Calculated properties

Compound & Space group & Case & Method & Remark & Result \\
\hline
alpha-carbon tetrafluoride & - & at 4 gigapascals & HSE06+D3 & doubtful: two programs disagree under rVV10 & theoretical band gap 12.58 eV \\
barium bismuth oxide Ba3Bi2O7 & I4/mmm & biaxially strained by +2% in the (001) plane & MACE-MPA-0 (machine-learned potential) & - & atomic volume 18.9 Å^3/atom \\
Br3CF3Ge & C2/m & in the CCl3F3Ge lattice & SOGGA11 & - & theoretical band gap 3.82 eV \\
calcium gallium niobium oxide Ca2GaNbO6 & I4/m & - & DFT (PBEsol) & - & lowest zone-center optical phonon frequency (negative if imaginary) -125.8 cm⁻¹; mean electronic dielectric constant ε∞ 4.819; polarization-averaged long-wavelength refractive index 2.195; birefringence Δn (ne − no) 0.028 \\